ωB97X-D3(BJ) predicts that gaseous Hf(GeH2F)F3 has a dipole moment of 2.88 D. ωB97M-V without VV10//ωB97X-D3(BJ) predicts that gaseous NbCl4(NHtBu) (name: (tert-butylamido)tetrachloroniobium) has a dipole moment of 5.02 D.